Computed values

gas-phase dissociative ionization e⁻ + RhCp(CO)(py) → RhCp(CO) + pyridine⁺ + 2 e⁻, py: pyridine by B2GP-PLYP-D3(BJ)//ωB97X-D3(BJ) (remark: not checked against measurements; a ground state's spin is unsure) => thermochemical reaction threshold ΔE(0 K) 10.78 eV